Calculated properties

| compound | case | functional | remark | result |
|---|---|---|---|---|
| the aqueous cleavage of the Ge-Si bond of Ge(GeH3)2(OH)-SiH3 (a cluster model of SiGe) by HF2⁻ | 3 further explicit waters, etchant at 1 mol/L, direct path with no adduct | LC-ωPBE-D3(BJ)/SMD//B3LYP-D4 | this method missed its lab check; the change with temperature is unreliable; ωB97M-V's barriers for Ge and SiGe are far above those from measured etch rates | log10 k (Eyring, per bond, k in s⁻¹, 80 °C, 1 M etchant) -12.6 |
| boron–fluorine bond rupture by water in [BF₃–F]⁻(aq) | direct reaction in pure water with 3 more waters included explicitly, no intermediate adduct | r2SCAN-D4/SMD//B3LYP-D4 | this method missed its lab check; the change with temperature is unreliable | lg(k/s⁻¹) per bond from Eyring theory in pure H2O at 80 °C -6.7; lg(k/s⁻¹) per bond from Eyring theory in pure H2O at 160 °C -3.9 |
| reaction of aqueous HF with GeH₂(SiH₃)-H (a cluster model of SiGe) that breaks the Ge-H bond | 3 extra explicit H2O, [etchant] = 1 M, direct route, no adduct | DLPNO-CCSD(T)/CBS//B3LYP-D4 plus ωB97M-V/SMD solvation | this method missed its lab check; the change with temperature is unreliable; ωB97M-V's barriers for Ge and SiGe are far above those from measured etch rates | log10 k (Eyring, per bond, k in s⁻¹, 80 °C, 1 M etchant) -13.2 |
| H₃PO₄-mediated Ga–As bond scission in the GaAs model cluster GaCl₂(H₂O)-AsH₂ in water | 3 added explicit waters, c(etchant) = 1 mol/L, via initial addition of the new group to the metal | PBE0-D3(BJ)/SMD//B3LYP-D4 | this method missed its lab check; the change with temperature is unreliable; the metal has fewer neighbors than in many solids, so may react far more easily than its film; the metal may hold too few waters; ωB97M-V's barriers on metals are below measured ones | log10 k (Eyring, per bond, k in s⁻¹, 80 °C, 1 M etchant) 4.9; log10 k (Eyring, per bond, k in s⁻¹, 160 °C, 1 M etchant) 4.8 |
| H₃PO₄-assisted hydrolysis of the Si–O bond in the SiO₂ cluster model Si(OSiH₃)₂Cl-OSiH₃ in aqueous solution | 3 added explicit waters, c(etchant) = 1 mol/L, along the associative path | r2SCAN-D4/SMD//B3LYP-D4 | this method missed its lab check; the change with temperature is unreliable | log10 k (Eyring, per bond, k in s⁻¹, 80 °C, 1 M etchant) 0.5; log10 k (Eyring, per bond, k in s⁻¹, 160 °C, 1 M etchant) 0.6 |
| Si–C bond-breaking reaction of Si(OH)₃-CH₂SiH₃ (a cluster modeling SiC or SiCO) with F⁻ in water | 6 added explicit waters, c(etchant) = 1 mol/L, along the associative path | r2SCAN-D4/SMD//B3LYP-D4 | this method missed its lab check; the change with temperature is unreliable | log10 k (Eyring, per bond, k in s⁻¹, 80 °C, 1 M etchant) -6.7 |
| the aqueous cleavage of the Si-N bond of Si(NH2)3-NHSiH3 (a cluster model of silicon nitride) by HF with H3PO4 | 3 further explicit waters, etchant at 1 mol/L, its parts already together, associative path | LC-ωPBE-D3(BJ)/SMD//B3LYP-D4 | this method missed its lab check; the change with temperature is unreliable; probably overstates the barrier, as another protonated group would leave first; ωB97M-V's Si-N barriers are far below those from measured etch rates | log10 of the per-bond transition state theory rate in s⁻¹ at 80 °C with 1 M preformed etchant complex -1.9; log10 of the per-bond transition state theory rate in s⁻¹ at 160 °C with 1 M preformed etchant complex 1.0 |
| aqueous-phase hydrolysis of the Si-O linkage by H₃O⁺ in the SiF₃-OSiF₃ cluster representing SiO₂ | 3 added explicit waters, c(etchant) = 1 mol/L, along the associative path | LC-ωPBE-D3(BJ)/SMD//B3LYP-D4 | this method missed its lab check; the change with temperature is unreliable; probably too high, as the hydronium must stay beside the bond | log10 k (Eyring, per bond, k in s⁻¹, 80 °C, 1 M etchant) 0.9; log10 k (Eyring, per bond, k in s⁻¹, 160 °C, 1 M etchant) 1.2 |
| reaction of Sn(OH)₃-NHSn(OH)₃ (a model cluster for the oxidized tin nitride surface) with H₂O₂ in water that breaks the Sn–N bond without O–O cleavage | 3 added explicit waters, c(etchant) = 1 mol/L, via initial addition of the new group to the metal | ωB97M-V/C-PCM//B3LYP-D4 | this method missed its lab check; the change with temperature is unreliable; a lower path may exist; the metal has fewer neighbors than in many solids, so may react far more easily than its film; the metal may hold too few waters; ωB97M-V's barriers on metals are below measured ones; forms with a further bridge, which can be much lower, were left out | log10 k (Eyring, per bond, k in s⁻¹, 80 °C, 1 M etchant) -2.0 |
| the aqueous cleavage of the Si-Ge bond of SiH2(GeH3)-GeH3 (a cluster model of SiGe) by water (helped by ethylenediamine) | 3 further explicit waters, etchant at 1 mol/L, associative path | PBE0-D3(BJ)/SMD//B3LYP-D4 | this method missed its lab check; the change with temperature is unreliable; ωB97M-V's barriers for Ge and SiGe are far above those from measured etch rates | log10 k (Eyring, per bond, k in s⁻¹, 80 °C, 1 M etchant) 1.3 |
| the aqueous cleavage of the Ge-Ge bond of Ge(GeH3)(OH)2-GeH3 (a cluster model of germanium) by HF2⁻ | 3 further explicit waters, etchant at 1 mol/L, associative path | PBE0-D3(BJ)/SMD//B3LYP-D4 | this method missed its lab check; the change with temperature is unreliable; a lower path may exist; ωB97M-V's barriers for Ge and SiGe are far above those from measured etch rates | log10 k (Eyring, per bond, k in s⁻¹, 80 °C, 1 M etchant) -8.6 |
| aqueous-phase hydrolysis of the Si-O linkage by water in the Si(OH)₃-OSi(OH)F₂ cluster representing SiO₂ | neat H₂O, associative path, 3 added explicit H₂O | r2SCAN-D4/SMD//B3LYP-D4 | this method missed its lab check; the change with temperature is unreliable | lg(k/s⁻¹) per bond from Eyring theory in pure H2O at 80 °C 3.0; lg(k/s⁻¹) per bond from Eyring theory in pure H2O at 160 °C 2.9 |
| wet-etch step in which aqueous F⁻ breaks the Si-Ge bond of the SiGe cluster model Si(OH)₃-GeH₃ | 3 added explicit waters, c(etchant) = 1 mol/L, along the associative path | r2SCAN-D4/SMD//B3LYP-D4 | this method missed its lab check; the change with temperature is unreliable; ωB97M-V's barriers for Ge and SiGe are far above those from measured etch rates | log10 k (Eyring, per bond, k in s⁻¹, 80 °C, 1 M etchant) 6.6 |
| the aqueous cleavage of the Ge-Ge bond of GeH2(GeH3)-GeH3 (a cluster model of germanium) by OH⁻ | 3 further explicit waters, etchant at 1 mol/L, direct path with no adduct | PBE0-D3(BJ)/SMD//B3LYP-D4 | this method missed its lab check; the change with temperature is unreliable; ωB97M-V's barriers for Ge and SiGe are far above those from measured etch rates | log10 k (Eyring, per bond, k in s⁻¹, 80 °C, 1 M etchant) -4.4 |
| the aqueous cleavage of the Si-O bond of Si(OH)2F-OSiH3 (a cluster model of SiO2) by water (helped by H3PO4) | 3 further explicit waters, etchant at 1 mol/L, associative path | r2SCAN-D4/SMD//B3LYP-D4 | this method missed its lab check; the change with temperature is unreliable | log10 k (Eyring, per bond, k in s⁻¹, 80 °C, 1 M etchant) 4.1; log10 k (Eyring, per bond, k in s⁻¹, 160 °C, 1 M etchant) 3.8 |
| the aqueous cleavage of the Si-C bond of Si(OH)2F-CH3 (a cluster model of a low-k organosilicate) by acid hydrolysis with H3O⁺ | 3 further explicit waters, etchant at 1 mol/L, associative path | PBE0-D3(BJ)/SMD//B3LYP-D4 | this method missed its lab check; the change with temperature is unreliable; probably too high, as the hydronium must stay beside the bond | log10 k (Eyring, per bond, k in s⁻¹, 80 °C, 1 M etchant) -16.7; log10 k (Eyring, per bond, k in s⁻¹, 160 °C, 1 M etchant) -13.2 |